{"formula": "Pt3Rh", "sg": "Pm-3m", "case": "at 2 gigapascals", "xc": "r2SCAN meta-GGA", "lowest zone-center optical phonon frequency (negative if imaginary) [cm^-1]": 128.5}
{"formula": "In4GaN5", "sg": "I-4", "xc": "DFT (PBEsol)", "lowest zone-center optical phonon frequency (negative if imaginary) [cm^-1]": 121.0}
{"formula": "Sr2Zn2BiSbF2", "sg": "P4mm", "case": "constrained to the Ba2Zn2BiSbF2 lattice", "xc": "HSE06 hybrid DFT", "lowest zone-center optical phonon frequency (negative if imaginary) [cm^-1]": 22.72}
{"formula": "NbMo2C2", "sg": "R-3m", "xc": "PET-OMAD-S (machine-learned potential)", "lowest zone-center optical phonon frequency (negative if imaginary) [cm^-1]": 85.37}